Calculated properties

| crystal | functional | remark | relative energy of the surface-bond-cleaving geometry versus the lowest-lying intact geometry [eV] |
|---|---|---|---|
| a 3-atom Sn cluster on Si(100)-(2×1), with one H on each dimer atom | r2SCAN+rVV10 | this method missed its lab check; reactions weren't searched for, so a lower one may exist | -1.08 |